| crystal | symmetry | case | theory | remark | electron affinity χ [eV] |
|---|---|---|---|---|---|
| Nb2Te3 | P21/m | (110) surface, 9.5 Å film | hybrid DFT (HSE06) | doubtful: this k-mesh is coarse for a metal | 3.50 |
| SnHgTl2Te4(100) | I-42m | 8.4 Å thin film | optB88-vdW | - | 4.30 |
| Mg2Zn3STe4 | R3m | (11-20) surface, 6.4 Å film | hybrid DFT (HSE06) | - | 3.18 |
| LiNaSeO4(100) | I-4 | 13.2 Å thin film | DFT (r2SCAN) | - | 3.29 |
| AgScF4(110) | P2_1/c | 9.7 Å thin film | AM05 | - | 4.00 |
| Hg4BeTe5(010) | Cm | 6.7 Å thin film | hybrid DFT (HSE06) | - | 3.81 |
| Pt3TeSe5 | R3 | sheet, 1 layer | HSE06+D3(BJ) | doubtful | 4.31 |
| Bi2Sb2Ga2Te9 | C2/m | isolated sheet, 2 ML | hybrid DFT (HSE06) | doubtful: this k-mesh is coarse for a metal | 4.58 |
| In6PSb5(100) | C2 | 13.6 Å thin film | DFT (r2SCAN) | - | 4.04 |
| RbCaCl3 (rubidium calcium chloride) | R3c | (11-20) face, 7.5 Å thin film | DFT (r2SCAN) | - | 1.72 |
| ZnHgMg2Te4(11-20) | P3m1 | 11.2 Å thin film | DFT (PBEsol) | - | 3.92 |
| Bi2OS2 | - | isolated sheet | r2SCAN+D3(BJ)-ATM | - | 3.21 |
| AgHS | Aem2 | sheet, 2 layers | HISS | - | 3.39 |
| AuKCl2(100) | C2/m | 8.1 Å thin film | DFT (PBEsol) | - | 2.68 |
| Zn4HgSTe4(11-20) | R3m | 4.3 Å thin film | DFT (PBEsol) | - | 3.28 |
| Y2CaSe4(110) | Imma | 5.8 Å thin film | r2SCAN+rVV10 | - | 3.13 |